With B3LYP-D4/C-PCM with 12 explicit outer waters, we obtain for the dication [Ni(NH3)6]²⁺ in water (octahedral, triplet) a ⟨r(Ni–NH₃)⟩ of 2.158 Å, a number of hydrogen bonds donated to outer-sphere water molecules of 8 and a no. of H-bonds accepted from outer H₂O of 0.00.